Simulation summary

compound & space group & system & functional & remark & result & measured \\
\hline
In$_{2}$Sc$_{2}$YN$_{5}$ & #166 & - & MACE-MPA-0 (machine-learned potential) & - & G$_{Hill}$ 93.80 GPa; E$_{VRH}$ 235.0 GPa; elastic tensor component C$_{11}$ 335.6 GPa; elastic tensor component C$_{12}$ 107.9 GPa; elastic tensor component C$_{13}$ 81.27 GPa; elastic tensor component C$_{33}$ 239.5 GPa & - \\
Ge$_{2}$OF$_{2}$ & #12 & -0.5% biaxial strain in the (001) plane & mBJ & - & calculated smallest valence-to-conduction band gap at the same k-point 4.085 eV & - \\
H$_{4}$NBr phase IV & - & - & revPBE & - & Poisson's ratio from the Hill-averaged bulk and shear moduli 0.280; polycrystalline longitudinal elastic wave velocity v$_{l}$ 3.405 km s⁻¹; shear sound speed (polycrystalline) 1.881 km s⁻¹; Debye temperature derived from elastic moduli 274.1 K & H4NBr (solid, Pm-3m): Debye temperature = 223 K \\
RuZrGe$_{2}$Si$_{2}$ & #5 & -3% uniaxial strain along [010] & r2SCAN & doubtful: the average over energy may be far from the value at the Fermi level itself, and can even change the other way & density of states within about 0.2 eV of the Fermi energy 0.196 states/eV per atom & - \\
Mg3Mn4O7 & Immm & -1.2% biaxial strain in the (100) plane & PET-OMat-S (machine-learned potential) & - & average volume per atom 10.6 Å^3/atom & - \\
aluminum tantalate & #36 & - & SevenNet-0 (machine-learned potential) & - & heat of formation -2.75 eV per atom & - \\
ZnSiN2 & R3m & - & PBE+D3 & without LO-TO splitting & maximum zone-center phonon frequency (no LO-TO splitting) 1000 cm⁻¹ & - \\
FeAs2 & Pnnm & on the lattice of RuAs2 & HSE06 & doubtful: the step to a band edge, which was taken from another method's bands, may not hold here & calculated band gap 1.27 eV & unstrained FeAs2 (marcasite, Pnnm): band gap = 0.2 eV \\
NiPtCoMn & #74 & -2% biaxial strain in the (001) plane & MACE-MPA-0 (machine-learned potential) & - & E$_{strained}$ − E$_{unstrained}$ 14.31 meV/atom; average in-plane stress (tensile positive) -9.113 GPa & - \\
strontium titanate & #38 & - & PBE & - & frequency of the lowest Γ-point optical mode (negative values denote imaginary frequencies) -43.57 cm⁻¹; average high-frequency dielectric constant 5.923; static refractive index n(0) averaged over directions 2.434 & SrTiO3 (Pm-3m): refractive index = 2.409 (single crystal, at 589 nm); SrTiO3 (perovskite, Pm-3m): electronic permittivity = 5.2 \\
ordered InGa0.5Al0.5O3 & R3, No. 146 & -0.75% isotropic strain within the (11-20) plane & PBEsol & - & cell parameter a 5.187 Å; c-axis lattice parameter 13.49 Å; ρ$_{calc}$ 6.650 g/cc; average nearest-neighbor distance 1.952 Å; d$_{min}$(Al–first shell) 1.884 Å; distance from aluminum to the furthest atom in its first coordination sphere 1.992 Å & - \\
SnGe$_{4}$C & #4 & - & PBEsol & - & average volume per atom 19.8 Å^3/atom & - \\
Ni$_{3}$Fe$_{3}$Se$_{4}$ & #8 & - & PBE & doubtful: it includes the strain energy of another functional's geometry & heat of formation -0.06 eV per atom & - \\
potassium cadmium trichloride & #221 & - & HSE06 & - & calculated band gap 2.75 eV & - \\
AlIn$_{3}$N$_{3}$As & #156 & - & PBEsol & - & density of states within about 0.2 eV of the Fermi energy 0.167 states/eV per atom & - \\
AlMn$_{2}$As$_{3}$ & #187 & on the lattice of Sc2AlAs3 & PBE & - & density of states within about 0.2 eV of the Fermi energy 0.572 states/eV per atom; DOS spin polarization near E$_{F}$ 6.74 %; largest single-site spin moment (m$_{max}$) 3.590 μ_B & - \\
Ga3Al2Sb5 & R3m & +3% uniaxial strain along [11-20] & r2SCAN & - & calculated smallest valence-to-conduction band gap at the same k-point 0.209 eV & Al0.4Ga0.6Sb (alloy, F-43m): band gap = 1.16 eV (300 K, cast ingot, p-type 8.6e17 to 2.8e18 cm-3, optical) \\
palladium hydride & #225 & +1.6% biaxial strain in the (001) plane, other dimensions held & AM05 & - & calculated band gap 0.00 eV & unstrained PdH (Fm-3m): band gap = 0 eV (a metal, no gap) \\
SnZrS$_{4}$ & #10 & at 1 GPa & HSE06 & - & calculated band gap 0.36 eV & - \\
PbSrGeO$_{4}$ & #19 & +2.25% biaxial strain in the (010) plane, other dimensions held & PBE & doubtful: the k-points may have missed a band edge, or a crossing of bands & effective mass of electrons 1.04 mₑ & - \\
Hf$_{2}$SSe$_{3}$ & #156 & -0.5% biaxial strain in the (0001) plane & PBE+D3(BJ) & - & cell parameter a 3.673 Å; c-axis lattice parameter 12.04 Å; ρ$_{calc}$ 7.388 g/cc; average nearest-neighbor distance 2.623 Å; d$_{min}$(Hf–first shell) 2.541 Å; distance from hafnium to the furthest atom in its first coordination sphere 2.674 Å & - \\
Al$_{2}$ScBN$_{4}$ & #6 & - & PBE & - & average volume per atom 10.2 Å^3/atom & - \\
PbTaS$_{2}$ & #194 & - & PET-MAD-S 1.6 (machine-learned potential) & without LO-TO splitting & maximum zone-center phonon frequency (no LO-TO splitting) 371 cm⁻¹ & - \\
PbSiC$_{2}$ & #156 & - & r2SCAN & - & frequency of the lowest Γ-point optical mode (negative values denote imaginary frequencies) 143.5 cm⁻¹ & - \\
Y2PtZn & P4/mmm & -0.5% biaxial strain in the (001) plane & SevenNet-l3i5 (machine-learned potential) & - & average volume per atom 22.3 Å^3/atom & - \\
FeCo$_{2}$Cs$_{5}$O$_{6}$ & #122 & - & PBE+U & - & average volume per atom 23.7 Å^3/atom & - \\
platinum diselenide & - & nanosheet & SCAN & - & valence band maximum below the vacuum level 5.91 eV & - \\
TiNbSiGe & #47 & - & PBE & - & density of states within about 0.2 eV of the Fermi energy 0.610 states/eV per atom; average Fermi velocity 4.599 10⁵ m/s & - \\
tungsten disulfide & - & nanosheet, +1% uniaxial strain along a shortest lattice vector & optB88-vdW & - & valence band maximum below the vacuum level 6.00 eV & - \\
CeMg & Pm-3m & +0.8% uniaxial strain along [001] & PW91 & doubtful & density of states within about 0.2 eV of the Fermi energy 3.446 states/eV per atom & - \\
MoCr$_{2}$ZrN$_{4}$ & #156 & - & LDA & not the ground state; doubtful: the run may have ended in a false, metastable or unconverged electronic or spin state & net spin moment 0.14 Bohr magnetons per atom & - \\
Sb$_{4}$N$_{3}$F$_{3}$ & #12 & at 6 GPa & LDA & - & average volume per atom 13.9 Å^3/atom & - \\